{"compound": "cesium aluminum selenide (CsAlSe₃)", "space_group": "Cc", "method": "HSE06", "lowest optical phonon at the zone centre (negative if imaginary) [cm⁻¹]": 22.40}
{"compound": "Zr2TaC3", "space_group": "P-3m1", "method": "rev-vdW-DF2", "density of states within about 0.2 eV of the Fermi level [states/eV per atom]": 0.253}
{"compound": "Sr-Pt-Pd compound Sr₂PtPd₃", "space_group": "R3̄m", "system": "under biaxial strain of +1.6% in the (101̄0) plane", "method": "HSE06", "calculated band gap [eV]": 0.0}
{"compound": "Ba2InBiO6", "space_group": "R-3", "method": "r2SCAN", "remark": "doubtful", "static dielectric constant": 21}